{"formula": "monoclinic Mg2TaN3", "sg": "#15", "xc": "optB86b-vdW", "hole effective mass (harmonic mean over directions) [m_e]": 0.604}
{"formula": "NaIn2I2Cl", "sg": "C2/c", "xc": "GGA-PBEsol", "hole effective mass (harmonic mean over directions) [m_e]": 0.527, "Voigt–Reuss–Hill shear modulus [GPa]": 7.42, "Hill-averaged Young's modulus [GPa]": 19.66, "maximum zone-centre vibrational frequency of the computational cell [cm-1]": 203.3, "polycrystalline Poisson's ratio ν (Hill average)": 0.324, "v_L (polycrystal) [km s⁻¹]": 2.466}
{"formula": "rhombohedral K5AuSb2", "sg": "#166", "xc": "r²SCAN", "remark": "doubtful", "hole effective mass (harmonic mean over directions) [m_e]": 0.957}
{"formula": "ScSb3Se4S2", "sg": "Pm", "xc": "DFT-LDA", "hole effective mass (harmonic mean over directions) [m_e]": 0.181}
{"formula": "MgCu2SnTe4", "sg": "I-42m", "xc": "AK13", "hole effective mass (harmonic mean over directions) [m_e]": 0.293}
{"formula": "tetragonal SrZrO2Te", "sg": "#99", "xc": "GGA-PBEsol", "remark": "doubtful", "hole effective mass (harmonic mean over directions) [m_e]": 0.793}
{"formula": "rhombohedral MgZn4SSe4", "sg": "#160", "xc": "r2SCAN+SOC", "hole effective mass (harmonic mean over directions) [m_e]": 0.368}
{"formula": "tetragonal CuGaCl4", "sg": "#82", "xc": "DFT-LDA", "remark": "doubtful", "hole effective mass (harmonic mean over directions) [m_e]": 4.712}
{"formula": "trigonal Zr3S5Te", "sg": "#157", "xc": "HSE", "hole effective mass (harmonic mean over directions) [m_e]": 0.755}
{"formula": "rhombohedral Cs3SbF6", "sg": "#146", "xc": "MGGAC", "remark": "doubtful", "hole effective mass (harmonic mean over directions) [m_e]": 5.075}
{"formula": "monoclinic Ba3Sr3O2S4", "sg": "#8", "xc": "r2SCAN+D3(BJ)", "hole effective mass (harmonic mean over directions) [m_e]": 0.756, "enthalpy of mixing ΔH_mix from the P-3m1 end members Ba3OS2 and Sr3OS2 [meV/atom]": 22.09}
{"formula": "orthorhombic CsHg2GaSe4", "sg": "#23", "xc": "GGA-PBEsol", "hole effective mass (harmonic mean over directions) [m_e]": 1.261, "Voigt–Reuss–Hill shear modulus [GPa]": 8.98, "Hill-averaged Young's modulus [GPa]": 22.84, "polycrystalline Poisson's ratio ν (Hill average)": 0.272, "v_L (polycrystal) [km s⁻¹]": 2.170, "aggregate shear-wave velocity V_S [km s⁻¹]": 1.214}
{"formula": "orthorhombic KRbPdH2", "sg": "#63", "xc": "rev-vdW-DF2", "hole effective mass (harmonic mean over directions) [m_e]": 1.502}
{"formula": "orthorhombic K3Ta2NbO9", "sg": "#65", "xc": "r²SCAN", "remark": "doubtful", "hole effective mass (harmonic mean over directions) [m_e]": 1.476}
{"formula": "monoclinic K2SnHfTe3Se", "sg": "#6", "xc": "mBJ", "hole effective mass (harmonic mean over directions) [m_e]": 0.336}
{"formula": "orthorhombic Li2SrSnTe2Se2", "sg": "#42", "xc": "r2SCAN-L", "hole effective mass (harmonic mean over directions) [m_e]": 0.649}